1. low-density amorphous InGaZnO<sub>4</sub> (4.75 g/cm³), O atom (bonded to 1 In, 1 Ga and 1 Zn; 3.09 Å from the defect) at interstitial H (charge -1; as a hydroxyl; nearest metals Zn at 2.4 Å, In at 2.7 Å, Ga at 3.0 Å, Zn at 3.4 Å and Zn at 4.0 Å): DFT-r2SCAN (remark: such values missed their lab check; a learned potential made the glass; metals trap two of the electrons, and in HSE06 such forms are almost never as stable as charge +1; includes a lasting rearrangement of the glass; the sign means little, as η is near 1) ¹⁷O QCC (C_Q) 5.53 MHz, quadrupolar asymmetry parameter η<sub>Q</sub> 0.90
2. amorphous oxide with a metal composition of In:Ga:Zn = 1:2:1, O atom (bonded to 2 In and 1 Ga at 1.83 to 2.27 Å), undefected host, quenched structure no. 3: r²SCAN with semicore states (remark: such values missed their lab check; a learned potential made the glass) ¹⁷O QCC (C_Q) 4.00 MHz
3. amorphous In-Zn oxide (In:Zn = 1:1), O atom (bonded to 2 In and 2 Zn at 2.06 to 2.27 Å), defect-free, quenched sample 3: DFT-r2SCAN (remark: such values missed their lab check; a learned potential made the glass) ¹⁷O QCC (C_Q) 1.53 MHz, quadrupolar asymmetry parameter η<sub>Q</sub> 0.62